First-principles data

## melt-quenched amorphous InGaZnO₄ (quench rate 270 K/ps), O atom (bonded to 1 Ga and 2 Zn; to 1 In, 1 Ga and 2 Zn without the defect; 2.60 Å from the defect) at an O vacancy holding one H (charge +1; as H on metal; the missing O was bonded to 1 In, 1 Ga and 2 Zn; nearest metals Ga at 1.9 Å, Zn at 2.4 Å, Zn at 2.5 Å, In at 2.8 Å and Ga at 3.3 Å)
r²SCAN results
remark: such values missed their lab check; a learned potential made the glass
C_Q(¹⁷O): 2.63 MHz
asymmetry parameter η of the electric field gradient tensor: 0.54